Simulation summary

[DFT (PBEsol)] In4GaAlN6 (R3), Cu_i[0], 24-atom cell, from the pure elements: defect formation energy = 3.37 eV
[HSE06 hybrid DFT] chalcopyrite MgGeP2, Se_Ge, 25% Se: computed largest energy gap near the Fermi level = 0.494 eV, computed highest occupied to lowest unoccupied eigenvalue gap = 0.494 eV [observed: undoped MgGeP2 (sphalerite, F-43m): band gap 2.0 eV]